Calculated properties

In-Ga-Zn oxide (amorphous, 2:1:3 metal atomic ratio), O atom (bonded to 3 In and 1 Zn; 3.71 Å from the defect) at interstitial H (charge +1; as a hydroxyl; nearest metals Zn at 2.3 Å, Zn at 2.3 Å, Zn at 2.7 Å, Zn at 2.7 Å and Ga at 2.8 Å)
functional: r2SCAN meta-GGA
remark: not checked against measurements; a learned potential made the glass; without the cell's charged background, about 0.2 eV higher per unit of positive charge; with the core hole its sign may differ
initial-state O 1s binding-energy shift (relative to its element's mean in the defect-free film): 0.19 eV
initial-state O 1s binding-energy shift (relative to the same atom without the defect): 0.23 eV

OH-terminated amorphous SiO2 (4.1 OH nm⁻²), bis(cyclopentadienyl)cobalt adsorbed on a full inhibitor layer of bis(dimethylamino)dimethylsilane (bound by SiMe2(NMe2)2 + H* → SiC4H12N* + C2H7N; 2.1 per nm²), 1.45 nm² cell, gas at 10 Pa
functional: transition-state theory on r²SCAN+rVV10
remark: not checked against measurements; one patch of a glass that a learned potential made; the slab has a lower form; with estimated vibrations
log10 of the equilibrium fractional coverage by the intact molecule, ignoring reactions (250 °C): -6.1

silicon (100) surface in the 2×1 reconstruction with one hydrogen atom bonded to each dimer atom, surface Si atom (bonded to 3 Si, and to C of the adsorbate; level with the adsorbate-free surface's top heavy atom) beside reacted C2H4 (turned into C2H5 (with H from the slab, on Si)), coverage 0.85 per nm²
functional: r²SCAN ΔSCF on r²SCAN+rVV10 geometries
remark: other products may be lower
core-level Si 2p3/2 binding energy (from the vacuum level of the adsorbate-free surface, calibrated to one measured line): 104.04 eV
core-level Si 2p3/2 binding-energy shift (relative to the substrate's own line): 0.19 eV
initial-state part of the Si 2p3/2 shift (relative to the substrate's own line): -0.05 eV
final-state (screening) part of the Si 2p3/2 shift (relative to the substrate's own line): 0.24 eV

IrI2 on the silicon-terminated IrSi(011) surface, Miller index referred to axes b < a < c
functional: rev-vdW-DF2
remark: this method missed its lab check
formation energy (against Ir(s), HI(g) and H2(g)): -2.35 eV